DFT results

Q: What does GW (G0W0@r2SCAN) give for Na10TaGaP6 [#7] (start: r²SCAN)?
A: The calculated band gap is 2.50 eV.

Task: estimate the r2SCAN result for BiS3Cl3 [#147].
Answer: bulk modulus 6 GPa

Q: What does r2SCAN give for the (111) surface of TaRh2Pt [#123]?
A: The surface energy is 2.40 J/m2.

Task: estimate the r2SCAN+D4 result for hafnium dichloride (HfCl2) [#194].
Answer: energy of formation -1.85 eV/atom

Q: What does r2SCAN give for the (11-20) surface of Mn4Ni5Al3 [#156]?
A: The work function is 4.62 eV.

Q: What does an optimally tuned hybrid (PBE-based, with a spin-orbit correction) give for NiAs-type barium monoxide?
A: The calculated excess of the least direct gap over the band gap, by the optimally tuned hybrid is 0.00 eV.

Q: What does r2SCAN+rVV10 give for Cs3Ga2AlTe6 [#119]?
A: The volume is 35.9 Å³/atom.

Task: estimate the the study of a defect (r2SCAN, against HSE06's band edges) result for Ni on Cu's site in Cu2CdSnSe2S2 [C2].
Answer: defect's formation energy in mid-gap, under the growth that favours it 0.45 eV